{"compound": "SmScSi", "space_group": "#139", "method": "GGA-PBEsol", "magnetic moment [Bohr magnetons per atom]": 2.01}
{"compound": "MgC2", "space_group": "P42/mnm", "system": "(110) surface, 13.9 Å film", "method": "GGA-PBEsol", "E_vac − E_VBM [eV]": 6.35}
{"compound": "RaAgSF", "space_group": "#129", "method": "PET-MAD-S 1.6 (machine-learned potential)", "C44 [GPa]": 20.95, "ν_H": 0.337, "v_L (polycrystal) [km s⁻¹]": 3.255, "aggregate shear-wave velocity V_S [km s⁻¹]": 1.613, "elastic-constant Debye temperature T_D [K]": 189.3}
{"compound": "Ra2PdO3", "space_group": "#71", "system": "(001) slab, 13.5 Å thick layer", "method": "r²SCAN", "E_vac − E_VBM [eV]": 2.08}
{"compound": "NiAs-type NbS", "space_group": "P63/mmc", "system": "(11-20) surface, 6.5 Å film", "method": "GGA-PBEsol", "specific surface energy [J/m^2]": 1.29}
{"compound": "TiNb7", "space_group": "#139", "system": "(100) slab, 4.6 Å thick layer", "method": "GGA-PBEsol", "specific surface energy [J/m^2]": 2.25}
{"compound": "Nb3Mo3AgAl", "space_group": "#146", "system": "neutral Nb(Ag), supercell size: 32 atoms", "method": "vdW-DF2", "electronic DOS in a window of about ±0.4 eV centered on the Fermi energy [states/eV per atom]": 1.007}
{"compound": "Sc6IrCo5", "space_group": "C2/m", "system": "Mn substituting for Co (site 1 of 3), 1 in 15", "method": "GGA-PBEsol", "lattice parameter along the a axis [angstrom]": 4.407, "unit cell dimension b [angstrom]": 13.19, "length of lattice vector c [angstrom]": 6.171, "mean dopant-site bond length (CN = 8) [angstrom]": 2.722, "change in cell volume per atom [%]": 0.713}
{"compound": "YNiCuZn", "space_group": "R3m", "system": "(11-20) surface, 8.3 Å film", "method": "r²SCAN", "electronic DOS in a window of about ±0.2 eV centered on the Fermi energy [states/eV per atom]": 0.579}
{"compound": "Sr3Sn2O7", "space_group": "Cmcm", "system": "Ag substituting for Sr (8-fold site), 1 in 6", "method": "r²SCAN", "substitutional energy [eV]": 7.38}
{"compound": "Sc4As3Te", "space_group": "#65", "system": "Mo(Sc) (next to 5 As and 1 Te), 1 of 16 replaced", "method": "HSE", "electronic DOS in a window of about ±0.4 eV centered on the Fermi energy [states/eV per atom]": 0.237}
{"compound": "HfZrSSe3", "space_group": "#164", "system": "neutral Zr(Hf), 48-atom supercell, referenced to the pure elements", "method": "PET-MAD-S 1.6+D3(BJ) (machine-learned potential)", "formation energy [eV]": -0.06}